DFT results

compound; space group; system; method; result
K2NaLiCu4Se4; C2/m; -; DFT-HSE06; calculated band gap 1.31 eV
W3VSi2C6; P3m1; -; PET-MAD-S 1.6 (machine-learned potential); lowest optical phonon at the zone centre (negative if imaginary) 40.73 cm⁻¹
tetragonal AlInZr2; P4/mmm; (100) biaxial strain, ε = -1%; SCAN; volume 20.1 Å³/atom
B2 CoSi; -; -; DFT (LDA); volume 10.1 Å³/atom
tetragonal Al2LiNaTe4; I-4; -; r2SCAN+D3(BJ); calculated smallest direct gap 2.856 eV
Ag3Al5; Fmm2; -; DFT-PBEsol; "lowest optical phonon at the zone centre (negative if imaginary) 61.67 cm⁻¹; electron-phonon coupling constant λ 0.364; electrons' mean free path at 300 K 13.56 nm"
tetragonal AgAsN2; I-42d; -; AFQMC; cohesive energy 3.428 eV/atom
half-Heusler SnAuMg; F-43m; -; AM05+SOC; energy of formation -0.45 eV/atom